PBEsol (partly with r2SCAN force constants) + T-matrix gives Au on In's site in zinc-blende InP in F-43m (charge -2) (remark: not checked against measurements; the defect's scattering is probably a little low; a charged defect's resonance can depend on the cell's size) a lowest resonant phonon-scattering frequency (sharp or broad, from the scattering phase shifts) of 1.2 THz.
DFT-HSE06 predicts that Na on Mg's site next to a vacancy of Mg in MgO in Fm-3m (charge -1, spin 1, about C2v symmetry, nucleus: Mg with 6 O at 2.02 to 2.17 Å, 2.17 Å from the atom with the most spin, mean of 2 alike) (remark: the isotropic part lacks core polarization) has a principal ²⁵Mg hyperfine value (smallest in size) of 1.40 MHz, a principal ²⁵Mg hyperfine value (middle in size) of 2.86 MHz and a principal ²⁵Mg hyperfine value (largest in size) of 2.87 MHz.
all-electron r2SCAN ΔSCF on r2SCAN+rVV10 geometries predicts that an In atom (bonded to 5 C) of gaseous (cyclopentadienyl)indium (InCp) (isolated molecule) (remark: its lab check passed, but lacked some of these elements) has a core-level In 3d5/2 binding-energy shift (relative to In bonded to 3 C in gaseous InMe3) of 0.13 eV.
spin-polarized r2SCAN+rVV10 on geometries relaxed without spin gives a short-circuited metal/insulator/metal stack of monoclinic P21/c Hf₀.₅Zr₀.₅O₂(001) with Ta-terminated TaN(111) contacts on both sides (8 cation planes thick, ordered alloy, clamped to the polar phase's lattice, twofold axis a along the polar phase's long axis, rock-salt TaN strained to fit the film, abrupt single-domain model) (remark: not checked against measurements; an electrode reconstructed in the reference capacitor) an energy relative to the same capacitor with a polar film of -21 meV per formula unit.
DFT-r2SCAN predicts that Si diffusion along the Σ11 (113)[1-10] symmetric tilt grain boundary in fcc Cu (remark: this method missed its lab check) has a migration barrier of the pair of substitutional Si and a vacancy on Cu sites (along [1-10]) of 0.43 eV, a migration barrier of the pair of substitutional Si and a vacancy on Cu sites (along [33-2]) of 0.83 eV, a migration barrier of the Si interstitial or interstitialcy (along [1-10]) of 0.96 eV and a migration barrier of the Si interstitial or interstitialcy (along [33-2]) of 1.24 eV.
RPBE on r2SCAN geometries predicts that substitutional Os on the Mo site (Os(Mo)) in MoP in P6̄m2, #187 (rich limits set by the pure elements or spontaneous vacancies, ignoring other compounds) (remark: not checked against measurements) has a solution energy (Mo-rich, Os from bulk Os) of 1.49 eV and a solution energy (P-rich, Os from bulk Os) of 0.23 eV.
rev-vdW-DF2 gives an ordered monolayer of the amine C6H7N (R-NH2 → RNH2*, R = phenyl) on uncoated ZrN(100) substrate (3.82 molecules per nm², 2 per cell) a mean number of bonds to the surface of 1.5 per molecule, a mean bond length from the molecule's N to the surface's Zr of 2.48 Å and a bond length from the molecule's C to the surface's Zr of 3.04 Å.
HSE06 ΔSCF predicts that a C atom (bonded to 1 O at 1.40 Å and 3 C at 1.63 to 1.67 Å; bonded to the added O; 0.9 Å into the 4H-SiC from the interface at the Si face (0001) of 4H-SiC) at a regular C-C bond with added O (charge 0; 0.5 Å into the 4H-SiC from the interface at the Si face (0001) of 4H-SiC) in a stack of polar-face SiO₂/4H-SiC interface model 4 (remark: atoms' shifts narrowly missed their lab check; one small model of the interface; a bond of the stack has broken; the named bond stays whole, and another breaks) has a core-level C 1s binding-energy shift (relative to the same atom without the defect) of 1.50 eV.
DFT-r2SCAN predicts that polar orthorhombic (Pca21) Hf₀.₅Zr₀.₅O₂ with Sc on 3.12% of the cation sites and H on 1.56% of the anion sites (stress-free, one quasi-random Zr16Hf15ScO63H cell) (remark: not checked against measurements) has a mean optical permittivity of 4.88.
HSE06+D3(BJ) gives interstitially incorporated O close to where an amorphous HfO₂ film meets a single layer of WS₂ (3.7 Å into the amorphous HfO2 from interface 2, bonded to 2 Hf at charge 0, bonded to 4 Hf at charge -2) (remark: one site in one model; its depth differs with its charge) a net spin moment (charge state -1) of 1 μB, a length of the O atom's shortest bond, to Hf (charge state -1) of 2.094 Å, an intrinsic atomic orbital (IAO) charge of the O atom (charge state -1) of -0.73 e and a largest Hirshfeld spin of one atom, on O (charge state -1) of 0.66 μB.
DFT-r2SCAN predicts that La diffusion by exchange with a vacancy in Nb in Im3̄m, #229 (on Nb's site, paired with a vacancy of Nb) has a Bader charge of La (in the lowest state) of 0.47 e, a magnetic moment of La (in the lowest state) of 0 μB, a relaxation volume (in the lowest state) of 1.0 Å³ and a shortest La-Nb distance (in the lowest state) of 2.83 Å.
rev-vdW-DF2 predicts that the reaction AlI3* → AlI2* + I* on Al-terminated γ-TiAl(110) precovered with 4.4 N(CH3)2 per nm² (1.37 nm² cell) (remark: this method missed its lab check on clean surfaces' barriers; the saddle has no imaginary mode on a rigid slab; the layer rearranges into a higher form than its reference, and a lower one may exist; the clean surface's value is doubtful; it binds differently on the clean surface) has an energy of the transition state less that on the clean surface, both relative to the gas of 2.56 eV.
DFT-r2SCAN predicts that GaAlAs2 (P-4m2) with Se on 3.12% of the As sites (6.8×10²⁰ cm⁻³) (ordered alloy, periodic array of neutral dopants, at the undoped r2SCAN lattice) (remark: the same calculation in HSE06 missed its lab check) has a change from spin-orbit coupling in the optical effective mass (undoped host with as many electrons in rigid bands) of 0.0 %.
LAK ΔSCF on r2SCAN geometries gives an O atom (of a hydroxyl; neighbours Zn at 2.04 Å (which has 4 O), Zn at 2.05 Å (4 O), In at 2.21 Å (6 O); H at 1.005 Å; 1.01 Å from the defect) at interstitial H (charge +1; as a hydroxyl; nearest metals Zn at 2.3 Å, Zn at 2.4 Å, In at 2.7 Å, Zn at 2.9 Å and Zn at 3.2 Å) in amorphous indium-zinc oxide (1:3 In:Zn) (remark: a learned potential made the glass; includes a lasting rearrangement of the glass; without the cell's charged background, about 0.2 eV higher per unit of positive charge) a core-level O 1s binding-energy shift (relative to its element's mean in the defect-free film) of 1.39 eV.
RPBE gives isolated W(ads) on biaxially strained Ti(0001) (ε = −1.5%, compressive) (remark: not checked against measurements; functionals disagree on its spin) a hopping diffusion barrier in the easiest direction of 0.141 eV.
r2SCAN+rVV10 predicts that a t-ZrO₂ (101) slab in vacuum (P42/nmc, 6 cation layers) (indexed on a 3.6 × 3.6 × 5.2 Å cell, bare, doped with 2 Dy for Zr and 1 O vacancy per 45 Å² cell, dopants in the second cation layer) (remark: this method missed its lab check; the doped film is only metastable with the dopants in the middle) has a segregation energy from the film's middle (negative if favorable) of -0.443 eV per Dy.
one-shot HSE06 on r2SCAN+rVV10 orbitals and geometries gives an unsupported 6-cation-layer ZrO₂ (1̄11) slab cleaved from the monoclinic P21/c phase (bare, doped with 1 Nb for Zr and 1 N for O per 44 Å² cell, dopants in the second cation layer) (remark: not checked against measurements; the k-mesh can miss a band edge) an ionisation energy (face near the dopants) of 7.55 eV, an ionisation energy (far face) of 7.42 eV, an electron affinity (face near the dopants) of 2.93 eV, an electron affinity (far face) of 2.79 eV and a computed band gap (counting any surface states) of 4.6 eV.
PBEsol ΔSCF on HSE06+D3(BJ) geometries predicts that an O atom (bonded to 3 Hf at 2.02 to 2.13 Å; 1.8 Å from the defect's centre; 3.3 Å into the amorphous HfO2 from the interface) at an O vacancy (charge +2; 4.2 Å into the amorphous HfO2 from the interface) in a stack of amorphous HfO₂ film on a monolayer of MoS₂ (remark: atoms' shifts narrowly missed their lab check; one small model of the interface) has a core-level O 1s binding-energy shift (relative to the mean line inside the amorphous HfO2 without the defect) of 0.84 eV, an initial-state part of the O 1s shift (relative to the mean line inside the amorphous HfO2 without the defect) of 0.85 eV and a final-state (screening) part of the O 1s shift (relative to the mean line inside the amorphous HfO2 without the defect) of -0.01 eV.
RPBE gives Cu3Sn in Pmmn (D0a structure, axes b < c < a, in tension along [001], other stresses relaxed) (remark: the same calculation in r2SCAN missed its lab check) an ideal tensile strength (first peak of the true stress) of 4.78 GPa.
G0W0@ωB97X-D3(BJ)//ωB97X-D3(BJ) gives gaseous Rh(EtCp)(CO)2 (name: dicarbonyl(ethylcyclopentadienyl)rhodium) (remark: not checked against measurements) a binding energy of occupied level 1 (counted from the highest, with levels of like energy grouped) of 7.4 eV, a binding energy of occupied level 2 (counted from the highest, with levels of like energy grouped) of 8.3 eV, a binding energy of occupied level 3 (counted from the highest, with levels of like energy grouped) of 9.3 eV, a binding energy of occupied level 4 (counted from the highest, with levels of like energy grouped) of 9.5 eV, a binding energy of occupied level 5 (counted from the highest, with levels of like energy grouped) of 10.1 eV and a binding energy of occupied level 6 (counted from the highest, with levels of like energy grouped) of 10.5 eV.
DFT-HSE06 predicts that an O atom (bonded to 2 Ga at 1.83 to 1.85 Å and 1 Zn at 2.11 Å; 2.6 Å from the defect's centre; 3.2 Å into the amorphous InGaZnO4 from the interface) at an O vacancy with 2 N in place of 2 O beside it (charge +6; 4.0 Å into the amorphous InGaZnO4 from the interface) in a stack of amorphous InGaZnO₄ capped with amorphous SiO₂ (model no. 2) (remark: one small model of the interface; includes a wider rearrangement of the stack; an unsure alignment; atoms move off their sites; the defect has rebonded away from its first site) has an intrinsic-atomic-orbital (IAO) charge of O (ground state) of -0.89 e.
DFT-HSE06 predicts that an H interstitial near where pseudomorphic In₀.₅Ga₀.₅P meets the (001) face of GaAs (0.4 Å into the GaAs from interface 1, bonded to 1 P at charge +1, bonded to 1 Ga at charge -1) (remark: one site in one model) has a net spin moment (charge state +1) of 0.00 μB, a length of the H atom's shortest bond, to P (charge state +1) of 1.426 Å and an intrinsic atomic orbital (IAO) charge of the H atom (charge state +1) of -0.02 e.
DFT-r2SCAN gives an O atom (bonded to 3 Ga at 1.85 to 1.95 Å) (the lower in coupling of 2 such) in amorphous gallium-zinc oxide (5:1 Ga:Zn) (defect-free, quenched sample 8) (remark: such values missed their lab check; a learned potential made the glass) a quadrupole coupling C_Q of ¹⁷O of 5.13 MHz and a field-gradient asymmetry η of 0.18.
DFT-r2SCAN predicts that GaSb (F-43m) at a substitutional Sc doping level of 5.5×10²⁰ cm⁻³ (Ga-site dopant fraction x = 3.12%) (periodic array of neutral dopants, at the undoped r2SCAN+rVV10 lattice, no spin-orbit coupling) (remark: not checked against measurements) has a shift of the valence band edge on doping (aligned at the host's cores) of -0.080 eV, a spectral weight kept by the valence band edge of 94 %, a share of the valence band edge on Sc of 4.5 %, a shift of the conduction band edge on doping (aligned at the host's cores) of 0.051 eV, a spectral weight kept by the conduction band edge of 90 % and a share of the conduction band edge on Sc of 0.0 %.
vdW-DF2 predicts that WF6 adsorbed on bare tetragonal W2N(001), of the β-Mo2N type (coverage 0.68 per nm², intact) (remark: partly dissociated, with a bond stretched by over 18%; the surface is metastable, as it has a lower form) has a shortest bond from adsorbate W to surface W of 2.67 Å.
RPBE ΔSCF on r2SCAN+rVV10 geometries predicts that a surface Ir atom (bonded to 9 Ir, and to Cl of the adsorbate; 1.2 Å below the adsorbate-free surface's top heavy atom) beside intact adsorbed MoOCl4 on (2×2) phase of fcc-site O on Ir(111) at 1/4 ML coverage (coverage 0.98 per nm²) (remark: its lab check passed, but had no case like this; at best metastable, as a reacted form is lower) has a core-level Ir 4f7/2 binding energy (from the Fermi level, calibrated to one measured line) of 60.44 eV and a core-level Ir 4f7/2 binding-energy shift (relative to the substrate's own line) of -0.37 eV.
HISS predicts that a complex of hydrogen with silicon-site sulfur close to where Si₄O₅N₂ meets (001)-oriented Si (2.9 Å into the Si from interface 1) (remark: one site in one model; not checked against measurements) has a passivation reaction energy (negative if exothermic) exchanging atoms with H2 molecules (Fermi level at mid-gap of Si) of -0.81 eV.
DFT-HSE06 predicts that Al on Si's site next to interstitial Li in alpha-quartz SiO2 in P3221 (charge +1, spin 1/2, about C1 symmetry, nucleus: O with 1 Si at 1.61 Å, 1 Al at 1.73 Å and 1 Li at 1.96 Å, 2.76 Å from the atom with the most spin) (remark: HSE06, which gave the structure, may spread the hole too far) has a principal ¹⁷O hyperfine value (smallest in size) of 7.78 MHz, a principal ¹⁷O hyperfine value (middle in size) of 7.91 MHz, a principal ¹⁷O hyperfine value (largest in size) of -29.5 MHz and a core-polarization part of the isotropic ¹⁷O hyperfine coupling of 10.3 MHz.
RPBE on r2SCAN geometries predicts that Co diffusion by exchange with a vacancy in NiSi₂ in Fm3̄m, #225 (on Ni's site, paired with a vacancy of Ni) (remark: the same calculation in r2SCAN missed its lab check; an upper bound) has an activation energy of diffusion at a fixed vacancy concentration of 3.45 eV.
r2SCAN ΔSCF gives an In atom (neighbours O at 2.05, 2.16, 2.23 and 2.23 Å; H at 1.87 Å; nearest metal Zn at 3.13 Å; 1.87 Å from the defect) at an O vacancy with one H 3.6 Å away (charge -1; as H on metal; the missing O was bonded to 3 In and 1 Ga; the metals nearest to the vacant site are Zn at 1.5 Å, Ga at 1.6 Å, In at 2.5 Å, Zn at 2.8 Å and Zn at 3.5 Å) in amorphous multicomponent oxide with In, Ga and Zn cations in a mole ratio of 3:1:2 (remark: not checked against measurements; a learned potential made the glass; it may ionize in a larger cell; metals trap two of the electrons, and in HSE06 such forms are almost never as stable as charge +1; without the cell's charged background, about 0.2 eV higher per unit of positive charge) a core-level In 3d binding-energy shift (relative to its element's mean in the defect-free film) of -0.07 eV.
HSE06 ΔSCF on r2SCAN+rVV10 geometries predicts that a C atom (bonded to 2 O and C) of intact adsorbed acetic acid on amorphous Ta₂O₅ with 4.7 OH groups/nm² (coverage 0.79 per nm²) (remark: not checked against measurements; one small patch, and a learned potential made the glass; the surface is metastable, as it has a lower form; at best metastable, as a reacted form is lower; less sure, as electrons probably drifted into a level that the hole pulls down) has a core-level C 1s binding-energy shift (relative to C bonded to 2 O and C in gaseous AcOH) of -0.91 eV.
r2SCAN ΔSCF gives an In atom (neighbours O at 2.10, 2.13, 2.14 and 2.34 Å; H at 1.77 Å; nearest metal Zn at 2.93 Å; 1.77 Å from the defect) at an O vacancy holding one H (charge -1; as H on metal; the missing O was bonded to 2 In, 1 Ga and 1 Zn; nearest metals Ga at 1.6 Å, In at 2.1 Å, In at 2.2 Å, Zn at 2.9 Å and Zn at 3.0 Å) in amorphous multicomponent oxide with In, Ga and Zn cations in a mole ratio of 3:2:1 (remark: not checked against measurements; a learned potential made the glass; it may ionize in a larger cell; metals trap two of the electrons, and in HSE06 such forms are almost never as stable as charge +1; without the cell's charged background, about 0.2 eV higher per unit of positive charge) a core-level In 3d binding-energy shift (relative to its element's mean in the defect-free film) of -0.37 eV.